Calculated properties

compound & symmetry & method & result \\
\hline
C4H3KO4 & Pbcm & r2SCAN+rVV10 & nearest neighbours (H–C) 1.08 Å; nearest neighbours (H–O) 1.20 Å; nearest neighbours (C–O) 1.24 Å; nearest neighbours (K–O) 2.77 Å \\
ordered Y$_3$In$_{0.25}$Al$_{1.75}$ & I4/mcm, #140 & r2SCAN & nearest neighbours (Al–Al) 2.79 Å; nearest neighbours (Y–Al) 2.99 Å; nearest neighbours (Y–In) 3.31 Å \\
MgSn3Cl8 & C222 & r2SCAN+rVV10 & nearest neighbours (Mg–Cl) 2.51 Å; nearest neighbours (Sn–Cl) 2.78 Å \\
GaNi$_5$As$_2$ & Immm, #71 & r2SCAN & nearest neighbours (Ni–As) 2.31 Å; nearest neighbours (Ni–Ga) 2.51 Å \\
Ir$_2$Mn$_2$Ti$_2$GeSi & P$\bar{4}$m2, #115 & r2SCAN & nearest neighbours (Ir–Si) 2.55 Å; nearest neighbours (Ti–Ir) 2.55 Å; nearest neighbours (Ti–Mn) 2.56 Å; nearest neighbours (Mn–Ge) 2.57 Å \\
Mo$_3$ZrRb$_2$O$_{12}$ & C2/c, #15 & r2SCAN & nearest neighbours (Mo–O) 1.72 Å; nearest neighbours (Zr–O) 2.07 Å; nearest neighbours (Rb–O) 2.91 Å \\
Fe$_2$Ra$_3$O$_8$ & R$\bar{3}$m, #166 & r2SCAN+U & nearest neighbours (Fe–O) 1.71 Å; nearest neighbours (Ra–O) 2.69 Å \\
CoYSrO$_4$ & Cmcm, #63 & r2SCAN+U & nearest neighbours (Co–O) 1.87 Å; nearest neighbours (Y–O) 2.27 Å; nearest neighbours (Sr–O) 2.36 Å \\
VAlNd$_2$O$_6$ & P2$_1$/c, #14 & r2SCAN+U & nearest neighbours (Al–O) 1.90 Å; nearest neighbours (V–O) 1.98 Å; nearest neighbours (Nd–O) 2.35 Å \\
Ti2Pd2GaAl & P-6m2 & r2SCAN & nearest neighbours (Pd–Al) 2.54 Å; nearest neighbours (Pd–Ga) 2.54 Å; nearest neighbours (Ti–Ti) 2.66 Å \\
CuGaTeSe & R3m & r2SCAN+rVV10 & nearest neighbours (Cu–Se) 2.42 Å; nearest neighbours (Cu–Te) 2.49 Å; nearest neighbours (Ga–Te) 2.56 Å \\
ordered VW$_{2.5}$Mo$_{2.5}$ & C2/m, #12 & r2SCAN & nearest neighbours (V–Mo) 2.67 Å; nearest neighbours (V–W) 2.68 Å; nearest neighbours (Mo–Mo) 2.70 Å; nearest neighbours (W–Mo) 2.70 Å; nearest neighbours (W–W) 2.72 Å \\
In$_2$Ni$_9$Zr & R$\bar{3}$m, #166 & r2SCAN & nearest neighbours (Ni–Ni) 2.37 Å; nearest neighbours (Ni–In) 2.74 Å; nearest neighbours (Zr–Ni) 2.77 Å \\
OsAcSi$_2$ & P2$_1$/m, #11 & r2SCAN & nearest neighbours (Os–Si) 2.43 Å; nearest neighbours (Ac–Si) 3.09 Å \\
SrSb$_3$ & C2/m, #12 & r2SCAN+rVV10 & nearest neighbours (Sb–Sb) 2.85 Å; nearest neighbours (Sr–Sb) 3.37 Å \\
C$_{10}$H$_{16}$F$_6$N$_{10}$O$_2$Si & P$\bar{1}$, #2 & r2SCAN+rVV10 & nearest neighbours (O–H) 0.97 Å; nearest neighbours (N–H) 1.02 Å; nearest neighbours (C–H) 1.08 Å; nearest neighbours (C–N) 1.31 Å; nearest neighbours (Si–F) 1.68 Å \\
ReAu$_2$Cl$_8$ & P$\bar{1}$, #2 & r2SCAN+rVV10 & nearest neighbours (Re–Cl) 2.28 Å; nearest neighbours (Au–Cl) 2.33 Å \\
AlNi$_2$La & P6$_3$/mmc, #194 & r2SCAN & nearest neighbours (Ni–Al) 2.46 Å; nearest neighbours (La–Ni) 2.82 Å \\
ZnCaOSe & Cmc2$_1$, #36 & r2SCAN & nearest neighbours (Zn–O) 1.92 Å; nearest neighbours (Ca–O) 2.29 Å; nearest neighbours (Zn–Se) 2.49 Å \\
Fr2NaBiBr6 & Fm-3m & r2SCAN+rVV10 & nearest neighbours (Bi–Br) 2.84 Å; nearest neighbours (Na–Br) 2.85 Å; nearest neighbours (Fr–Br) 4.02 Å \\
Co$_2$Sc$_3$Ge$_4$ & C2/m, #12 & r2SCAN & nearest neighbours (Co–Ge) 2.30 Å; nearest neighbours (Sc–Co) 2.71 Å; nearest neighbours (Sc–Ge) 2.81 Å \\
MoOI$_2$ & C2/m, #12 & r2SCAN+U+rVV10 & nearest neighbours (Mo–O) 1.92 Å; nearest neighbours (Mo–I) 2.83 Å \\
GaNiNd$_3$S$_7$ & P6$_3$, #173 & r2SCAN & nearest neighbours (Ga–S) 2.24 Å; nearest neighbours (Ni–S) 2.45 Å; nearest neighbours (Nd–S) 2.84 Å \\
RbCuUSe4 & P21/m & r2SCAN+rVV10 & nearest neighbours (Cu–Se) 2.35 Å; nearest neighbours (U–Se) 2.70 Å; nearest neighbours (Rb–Se) 3.30 Å \\